With DFT-PBEsol, we obtain for a neutral Cu vacancy in Mn2CuGe (P4/mmm) (32-atom cell, from the pure elements) a defect formation enthalpy ΔHf of 1.44 eV.

Calculations on monoclinic lanthanum yttrium oxide (C2/m, no. 12) with DFT-PBEsol yield a mean La–neighbor distance (7 nearest neighbors) of 2.467 Å and a mean Y–neighbor distance (7 nearest neighbors) of 2.415 Å.

With DFT-HSE06, we obtain for trigonal Ni2AgCuAl6 (11-20) (P3m1, no. 156) (8.2 Å film) a density of electronic states g(E) within roughly 0.2 eV on either side of the Fermi level of 0.235 states/eV per atom.

Calculations on tetragonal magnesium boron nitride (P4/mmm, no. 123) with DFT-HSE06 yield a calculated maximum gap around the Fermi energy of 1.191 eV and a calculated HOMO-LUMO gap of 1.191 eV.

With DFT-PBEsol, we obtain for K_i× in trigonal K2Hg2AsSb (P3m1, no. 156) (24-atom cell) a maximum atomic displacement in the host lattice of 1.249 Å.

Calculations on a thin (001)-oriented layer of LaAuIn (about 12 Å thick (on the ordered crystal's own axes), with Ca for the outermost La) with HISS+SOC yield a density of electronic states g(E) within roughly 0.2 eV on either side of the Fermi level of 0.558 states/eV per atom.

Calculations on hexagonal TaFeB4 (11-20) (P6/mmm, no. 191) (4.6 Å film) with DFT-PBEsol yield a calculated electronic band gap of 0.00 eV.

Calculations on Al_Ni (site 2 of 3) in tetragonal Fe3Pt2Ni5 (P4/mmm, no. 123) (20% Al) with WC (remark: doubtful) yield a density of electronic states g(E) within roughly 0.4 eV on either side of the Fermi level of 1.285 states/eV per atom, a spin polarisation in the vicinity of the Fermi level of -5.35 %, a total magnetic moment per cell of 1.649 μB and a maximum site-projected spin moment of 2.762 μB.

With PET-MAD-S 1.6 (machine-learned potential), we obtain for trigonal Zr2TaSiC4 (P3m1, no. 156) a B0 of 171 GPa.

Calculations on Ni_Pd× (next to 4 Fe, 3 Ni, 3 Pd and 2 Pt) in monoclinic Fe3PtPd3Ni5 (Pm, no. 6) (24-atom cell) with DFT (LDA) yield a density of electronic states g(E) within roughly 0.4 eV on either side of the Fermi level of 0.994 states/eV per atom, a spin polarisation in the vicinity of the Fermi level of -59.88 %, a total magnetic moment per cell of 27.63 μB and a maximum site-projected spin moment of 3.005 μB.

With DFT-HSE06, we obtain for Hg_Ga in monoclinic Sr3Ga2P4 (C2/c, no. 15) (1 in 8) (remark: doubtful: it includes the strain energy of another functional's geometry) a substitution energy E_sub of 2.01 eV.

Calculations on monoclinic In3BiSe (100) (P2_1/m, no. 11) (19.5 Å film) with PET-MAD-S 1.6 (machine-learned potential) yield a surface energy γ of 0.51 J m-2.